Simulation summary

[ωB97M-V/C-PCM//B3LYP-D4] Si–H bond of the SiGe model cluster SiH₂(GeH₃)–H oxidized by aqueous CH3C(O)OOH in the presence of HF, 3 extra explicit water molecules, etchant 1 M with components pre-complexed, non-lowest alternative, concerted one-step oxidation (remark: this method missed its lab check): ΔG‡(25 °C, largest rise from reactants or any earlier minimum) = 148.4 kJ/mol
[r²SCAN+rVV10] otherwise clean GaP(110), reaction C2H5* → H* + C2H4(g) (β-hydride elimination; the group's β H atom goes to a surface P atom that is bonded to its site) at two bonded surface atoms (Ga-C2H5 and bare P), 1.25 nm² cell: q_Bader of the reacting P atom at the TS = -0.57 e, q_Bader of the reacting Ga atom at the TS = 0.99 e, q_Bader of the reacting H atom at the TS = -0.09 e
[HSE06-D3(BJ)//r²SCAN+rVV10] hydroxylated α-cristobalite SiO₂(101) (single silanols, 4.9 OH/nm²), reaction Zn-O-H* + InMe3 → Zn-O-InMe2* + CH4 (next cycle's ligand exchange; following O-H* + ZnMe2 → O-ZnMe* + CH4 and then O-ZnMe* + H2O → O-Zn(OH)* + CH4; the grafted Zn is bonded to one O and one OH of the surface), in-plane supercell area of 1.63 nm² (remark: r2SCAN+rVV10 missed its lab check on barriers; a lower path may exist; other bonds change too): reverse activation energy relative to the adsorbed products = 1.61 eV
[r²SCAN] a-GaZnO (Ga:Zn = 2:1), O atom (bonded to 2 Ga and 1 Zn; 2.79 Å from the defect) at an O vacancy (charge +2; the missing O was bonded to 2 Ga and 1 Zn; nearest metals Zn at 1.9 Å, Ga at 1.9 Å, Ga at 3.0 Å, Zn at 3.3 Å and Ga at 3.5 Å) (remark: not checked against measurements; a learned potential made the glass; without the cell's charged background, about 0.2 eV higher per unit of positive charge; with the core hole its sign may differ): initial-state oxygen 1s core-electron binding energy minus its mean value in the film without defects = 0.18 eV, initial-state ΔBE(O 1s) vs. the same atom without the defect = 0.06 eV
[rev-vdW-DF2] IrCl₃(ads) on Al-precovered Ir(111) with an Al areal density of 11.6 × 10^14 cm⁻², in-plane cell area 1.03 nm² (remark: an adsorbed state may be short-lived; it may split as it lands; the search may have missed a lower arrangement of the layer): net charge of the adsorbed species by Bader analysis = -2.83 e, work-function difference between the surface with and without the adsorbate = 1.13 eV, ω_max of the adsorbate (harmonic) = 312 cm^-1
[r²SCAN+rVV10] layered hexagonal (held flat) GaN with Zn on 12.5% of the cation sites and W on 4.17% of the cation sites, stress-free, one quasi-random Ga40Zn6W2N48 cell (remark: not checked against measurements): energy above the wurtzite phase = 368.4 meV per formula unit
[r²SCAN] TiSi₂ (Cmcm), Ni diffusing by the vacancy mechanism, on the Si site, paired with a V_Si, axes a < c < b (remark: not checked against measurements): solute–vacancy binding energy (positive = attractive) = -0.25 eV
[PBEsol ΔSCF on r²SCAN geometries] 4H-SiC (P6₃mc), Al–Ti defect pair (Al_Si–Ti_Si), 4H polytype, charge -1, on the Si site with 4 C at 1.89 to 1.90 Å and the Si site with 4 C at 1.88 to 1.89 Å, atom: Ti with 4 C at 1.97 to 2.02 Å, part of the defect (remark: such values missed their lab check, which had only other elements): Ti 2p core-level binding energy shift relative to substitutional Ti on the Si site in charge state 0 = -0.52 eV
[r²SCAN-D4/SMD//B3LYP-D4] aqueous Al(NH₂)₂(NH₃)-NHAl(NH₂)₂(NH₃) + OH⁻ reaction (Al–N cleavage, AlN cluster model), 3 additional explicit water molecules, 1 M etchant, hydrolysis (remark: this method missed its lab check; the change with temperature is unreliable; a structure keeps a stray imaginary mode; the metal has fewer neighbors than in many solids, so may react far more easily than its film; the metal may hold too few waters; ωB97M-V's barriers on metals are below measured ones; forms with a further bridge, which can be much lower, were left out): log10(k_Eyring/s⁻¹) per bond at 80 °C with 1 mol/L etchant = 7.8
[HSE06-D3(BJ)//r²SCAN+rVV10] five-coordinate site of GaF₃(011̄2), ligand transfer F* + SiCl3(CH3) → Cl* + SiFCl2(CH3), which hands Cl to a top Ga atom (originally bonded to 5 F), surface area of 2.01 nm² per cell (remark: r2SCAN+rVV10 missed its lab check on barriers; a more strongly bound state lies off this path; the ligand ends on another atom): highest overall barrier between any state and a later state, with the desorption step counted = 0.52 eV
[DD-r²SCAN] baddeleyite (ZrO₂), Zr-site vanadium, total spin moment of 1 μB in the 0 charge state and 2 μB in the -1 charge state (remark: the carrier changes its orbital on the way; such barriers missed their lab check, and real ones can be far lower): non-radiative electron-capture barrier by Marcus theory, starting from charge state 0 = 0.78 eV
[PBE0-D3(BJ)/SMD//B3LYP-D4 with no outer waters and a literature proton hydration energy] [WO₂(C₃H₃O₄)₂(H₂O)] = [WO₂(C₃H₃O₄)₂(OH)]⁻ + H⁺ in aqueous solution, ligand, in any protonation state: malonate (remark: the same calculation in ωB97M-V/SMD missed its lab check; the method's mean absolute error on like measurements is 4.1 log units): acidity constant pK_a at 25 °C = -5.3
[PBEsol ΔSCF on r²SCAN+rVV10 geometries] clean Cu(111) surface, I atom (bonded to 3 Cu of the surface; one of 2 alike) of reacted BI3 (split into BI (on Cu) and 2 × I (on Cu)), at a coverage of 1.14/nm² (remark: its lab check passed, but had no case like this; other products may be lower): I 3d5/2 BE (vs. E_F, one-point calibration to experiment) = 619.39 eV
[PBEsol on r²SCAN geometries] MoSi2 (I4/mmm), K migration by the vacancy mechanism, on Si's site, paired with a vacancy of Si (remark: the same calculation in r2SCAN missed its lab check; may not be converged with the cell's size): Q at fixed vacancy concentration = 0.29 eV
[r²SCAN] Sb on Si's site near the interface of SiO2 on Si(001) (model 3), 1.2 Å into the amorphous SiO2 from interface 2, at a site bonded to 4 O (remark: one site in one model; includes a wider rearrangement of the stack; not converged with the cell's size; the same calculation in HSE06 missed its lab check): Fermi energy relative to the Si VBM at which charge states +1 and 0 are equally stable = 0.20 eV, Fermi energy relative to the Si VBM at which charge states 0 and -1 are equally stable = 0.53 eV
[r²SCAN] Tb-doped tetragonal (P42/nmc) Hf₀.₅Zr₀.₅O₂ with Tb on 6.25% of cation sites and compensating vacancies on 1.56% of O sites, fully relaxed, single Hf₁₅Zr₁₅Tb₂O₆₃ SQS (remark: not checked against measurements): smallest of the three pseudocubic lattice parameters = 5.095 Å, intermediate-length cell edge in the pseudocubic setting = 5.105 Å, longest pseudocubic axis = 5.196 Å
[r²SCAN+rVV10] surface-hydroxylated α-Al₂O₃(0001) with bridge-bonded OH at an areal density of 15.3 nm⁻², band of the symmetric Mo-F stretch of F bonded to Mo (mixed with the Al-O stretch of OH bonded to two Al; bend of OH bonded to two Al; one mode per cell) at the reacting site before the step O-H* + O-MoF5* → (O)2MoF4* + HF (earlier: MoF6 binds at O-H and loses F as HF), in-plane cell area of 1.4 nm² (remark: not checked against measurements; less sure, as it couples to atoms that were held): I_IR per cell (E ⊥ surface) = 46 km/mol
[ωB97X-D3(BJ)] the gas-phase oxidative addition Ir(Me-amd)(CO) + SiH2Cl2 → Ir(Me-amd)(SiH2Cl)Cl(CO), Me-amd: N,N'-dimethylacetamidinate: product Si-Cl distance for the bond that was broken = 3.59 Å, MBO of the broken Si–Cl bond in the product = 0.04, interatomic distance R(Ir-Si) of the newly created bond in the product = 2.27 Å, Mayer bond order of the new Ir-Si bond in the product = 1.09, interatomic distance R(Ir-Cl) of the newly created bond in the product = 2.31 Å, Mayer bond order of the new Ir-Cl bond in the product = 0.84
[RPBE//rev-vdW-DF2] SiCl₄ adsorbate on Si-terminated NbSi₂(101̄2) bearing 5.2 I atoms nm⁻², in-plane cell area 1.53 nm² (remark: the same calculation in rev-vdW-DF2 missed its lab check on clean surfaces): chemisorption or physisorption energy (negative if bound) = 0.29 eV, shift in adsorption energy vs. the clean surface (positive if weaker) = 0.07 eV
[one-shot HSE06 on r²SCAN+rVV10 orbitals and geometries] isolated slab with 6 metal-atom layers built from bulk P21/c Hf₀.₅Zr₀.₅O₂ in the (1̄11) orientation, Hf/Zr planar ordering, bare, 1 Ca_Hf and 1 V_O per 44 Å² cell, dopants in the central layers (remark: not checked against measurements; the k-mesh can miss a band edge): higher of the two faces' vacuum levels minus the valence band edge energy = 7.60 eV, IE (lower-E_vac face) = 7.46 eV, electron affinity of the surface with the higher vacuum level = 2.95 eV, electron affinity E_ea of the termination with the lower vacuum energy = 2.81 eV, computed E_gap (counting any surface states) = 4.65 eV
[ωB97M-V without VV10//ωB97X-D3(BJ)] gaseous W(PF3)4, name: tetrakis(trifluorophosphine)tungsten (remark: not checked against measurements): average static electronic dipole polarizability = 21.0 Å³
[LAK on r²SCAN geometries] In-Ga-Zn oxide (amorphous, 2:3:1 metal atomic ratio), O atom (bonded to 2 Ga and 2 Zn at 1.84 to 2.34 Å), pristine, quenched model 3 (remark: such values missed their lab check; a learned potential made the glass): nuclear quadrupole coupling constant C_Q of ¹⁷O = -3.13 MHz
[r²SCAN] WC (P6̄m2), N bound to the C vacancy, N coordination: 6 W + 2 C: lowest of the three local vibrational mode energies of N (host atoms fixed) = 66 meV, energy quantum of the second-highest of the three localised nitrogen vibrations with the host held fixed = 69 meV, highest vibrational mode energy ħω of N (host atoms fixed) = 69 meV
[harmonic transition-state theory on optB88-vdW//rev-vdW-DF2] the reaction SiCl2* → SiCl* + Cl* on Si-terminated Mo3Si(110) precovered with 8.9 C per nm², 1.35 nm² cell (remark: the same calculation in rev-vdW-DF2 missed its lab check on clean surfaces' barriers; the surface itself rearranges; the layer rearranges into a higher form than its reference, and a lower one may exist; the saddle has no imaginary mode on a rigid slab; may include a further rebuilding of the surface): log10 k_b (s⁻¹ per site, unit coverages) at 300 °C = 8.4
[PBEsol on HSE06 geometries] AlN, Zr–vacancy defect pair (Zr_Al–V_Al), charge 0, spin 1, about Cs symmetry, nucleus: Al with 4 N at 1.87 to 1.89 Å, 1.87 Å from the atom with the most spin, mean of 2 alike, the lower in isotropic coupling's size of 2 such (remark: the isotropic part lacks core polarization): ²⁷Al isotropic hyperfine coupling constant = -12.4 MHz, ²⁷Al anisotropic hyperfine constant b (A∥ = a + 2b) = 0.55 MHz
[HSE06 ΔSCF] SiO₂ on the polar planes of GaN, O atom (bonded to 1 Si at 1.60 Å and 1 Ga at 1.80 Å with an angle of 119°; 5.8 Å from the defect's centre; 1.1 Å into the amorphous SiO2 from the interface at the Ga face (0001) of GaN) at an O vacancy with added H (charge +1; 0.9 Å into the amorphous SiO2 from the interface at the Ga face (0001) of GaN) in a stack (remark: atoms' shifts narrowly missed their lab check; one small model of the interface): O 1s binding energy shift relative to the average inside the defect-free amorphous SiO₂ = -1.17 eV
[RPBE on r²SCAN geometries] IrSi (Pnma), Re diffusing by the vacancy mechanism, at an Ir lattice site with a paired Ir vacancy, cell axes ordered b < a < c, rich limits bounded by the pure elements or by spontaneously forming vacancies, no competing compounds included (remark: the same calculation in r2SCAN missed its lab check; diffusion in real samples may be far faster): E_a for diffusion, equilibrium c_v, Ir-rich = 4.27 eV, E_a for diffusion, equilibrium c_v, Si-rich = 2.94 eV
[r²SCAN+rVV10] initially bare Mo(100), after adsorbing 1.3 Br per nm², reaction Br(g) → Br(surface), 0.79 nm² cell (remark: this method missed its lab check; a rebuilt layer, which a real surface needn't reach; r2SCAN+rVV10's magnetism here may be an artefact): mean energy change of the reaction on going from zero to this coverage = -4.43 eV
[DD-RSH-CAM] Si₂CN₄ (Aea2), N-site Br (Br_N), substitutional site 8b, coordination number 1 with C ligands, mean bond length at the site 1.21 Å: nearest-neighbor Br-C distance (charge state +2) = 1.73 Å, displacement of Br from the lattice site in charge state +2 = 1.60 Å, nearest-neighbor Br-Si distance (charge state 0) = 2.18 Å, displacement of Br from the lattice site in charge state 0 = 0.76 Å
[LAK on r²SCAN geometries] a-InZnO (In:Zn = 1:1), O atom (bonded to 3 In and 1 Zn; 3.59 Å from the defect) at an O vacancy (charge 0; the missing O was bonded to 3 In and 1 Zn; nearest metals Zn at 1.6 Å, In at 2.0 Å, In at 2.0 Å, In at 2.9 Å and In at 3.1 Å) (remark: such values missed their lab check; a learned potential made the glass): nuclear quadrupole coupling constant C_Q of ¹⁷O = 3.32 MHz
[HSE06 on r²SCAN geometries] a-InGaO (In:Ga = 1:1), O atom (bonded to 1 In and 2 Ga; 2.99 Å from the defect) at interstitial H (charge -1; as H on metal; nearest metals Ga at 1.5 Å, Ga at 2.6 Å, Ga at 2.9 Å, In at 2.9 Å and Ga at 3.0 Å) (remark: such values missed their lab check; a learned potential made the glass; usually not the lowest form at this charge; includes a lasting rearrangement of the glass): nuclear quadrupole coupling constant C_Q of ¹⁷O = 5.58 MHz
[r²SCAN+rVV10] K/Ta co-doped perovskite BaTiO₃ (4 K_Ba + 4 Ta_Ti per 8 f.u.), a single unstressed quasirandom cell of Cc symmetry, pseudocubic lattice parameters a ≤ b ≤ c (remark: not checked against measurements; includes local shifts around the defects): average polar displacement of Ti along a = 0.035 Å, avg. Ti polar shift ∥ b = 0.117 Å, mean polar off-centring of titanium along the c axis = 0.117 Å